crystal & space group & case & functional & remark & result \\
\hline
interstitial O near the interface of amorphous ZrO2 on amorphous Al2O3 & - & 5.1 Å into the amorphous Al2O3 from interface 2, bonded to 2 O at charge +2, bonded to 3 Al at charge -2 & TASK & one site in one model; the defect moves or rebonds away from this site; its depth differs with its charge; the same calculation in HSE06 missed its lab check & effective Hubbard correlation energy U of the defect at charge +1 -0.32 eV; effective Hubbard correlation energy U of the defect at charge 0 0.98 eV \\
bare Cu(111) & - & N atom (bonded to 2 C and Si, and to Cu of the surface) of intact adsorbed SiH3(NEt2), coverage 1.14 per nm² & PBEsol ΔSCF on r2SCAN+rVV10 geometries & its lab check passed, but had no case like this & binding energy of the N 1s photoemission line (zero at the Fermi level, calibrated using one measured line) 398.85 eV \\
interstitial O near the interface of SiO$_2$ with the ±c faces of 4H-SiC & - & depth 0.3 Å into 4H-SiC measured from interface 1, the (0001) Si face of 4H-SiC facing SiO$_2$, 1 C and 1 Si bonding partners at charge 0, 2 Si at charge -2 & HSE06 hybrid DFT & one site in one model; the defect moves or rebonds away from this site; its depth differs with its charge; this method missed its lab check & E$_t$ − E$_v$ (0/-2), 4H-SiC 2.39 eV; ε(0/-2) relative to the conduction band minimum of 4H-SiC, measured downward 0.75 eV; thermodynamic transition level ε(0/-2) relative to the valence band maximum of amorphous SiO$_2$ 4.57 eV; E$_c$ − E(0/-2), amorphous SiO$_2$ 2.90 eV \\
a-In–Ga–Zn–O with cation ratio In:Ga:Zn = 2:3:1 & - & O atom (bonded to 2 In and 1 Ga; 3.92 Å from the defect) at interstitial H (charge -1; as a hydroxyl; nearest metals Ga at 2.4 Å, Zn at 2.6 Å, In at 2.8 Å, Ga at 3.0 Å and Ga at 3.1 Å) & LAK on r2SCAN geometries & such values missed their lab check; a learned potential made the glass; metals trap two of the electrons, and in HSE06 such forms are almost never as stable as charge +1; includes a lasting rearrangement of the glass & electric quadrupole coupling constant C_Q of the O-17 nucleus 5.57 MHz \\
GaAs & F$\bar{4}$3m & substitutional N on the As site at the As-core 30° Shockley partial, Burgers vector 1/6⟨112⟩, line along ⟨110⟩, glide plane (111), core structure: glide set, with its core atoms paired along the line, one defect per 16.0 Å of line & r2SCAN meta-GGA & - & nearest-neighbour distance of N in the bulk, charge state 0 2.07 angstrom; net charge on the nitrogen atom from Löwdin population analysis, for the bulk defect with total charge 0 -0.71 e; relaxation volume Ω$_{rel}$ in the bulk for charge state 0 -29.3 Å^3 \\
GaN & - & Fe-Ca pair (Fe$_{\mathrm{Ga}}$–Ca$_{\mathrm{Ga}}$), charge -1, spin 5/2, about Cs symmetry, nucleus: Ca with 4 N at 2.22 to 2.24 Å, part of the defect, 3.17 Å from the atom with the most spin & HSE06 hybrid DFT & - & ⁴³Ca quadrupolar coupling constant C$_Q$ -0.51 MHz; quadrupole asymmetry parameter 0.61; net unpaired spin inside the atomic Voronoi polyhedron 0.011 electrons; atomic s spin population ρ$_s$ (PAW sphere) 0.001 electrons; l = 1 component of the spin population in the atom's PAW sphere 0.001 electrons; N$_d$↑ − N$_d$↓ in the atom's PAW sphere 0.008 electrons \\
heavily germanium-doped ZnO (P63mc, 2.78% of the zinc replaced, 1.2×10²¹ dopant atoms/cm³) & - & ordered neutral dopants, r2SCAN lattice parameters of the pristine host, site symmetry 3m, spin-orbit coupling neglected & LAK on r2SCAN geometries & not checked against measurements; another form is close in energy, and other methods may prefer it & ratio of free-electron concentration to dopant concentration 2 \\
bare Pnma-NiSi(010) (shortest cell edge along b) & - & Co atom (bonded to 5 C and Co) of intact adsorbed dicobalt hexacarbonyl tert-butylacetylene, adsorbed at a surface density of 0.44 × 10¹⁴ per cm² & RPBE ΔSCF on r2SCAN+rVV10 geometries & not checked against measurements; the thin slab distorts; the surface is metastable, as it has a lower form; partly dissociated, with a bond stretched by over 18%; a bond of the surface opens; less sure for a transition metal in a compound & core-level Co 2p3/2 binding-energy shift (relative to Co bonded to 5 C and Co in gaseous CCTBA, after adding the adsorbate-free surface's work function) -2.80 eV \\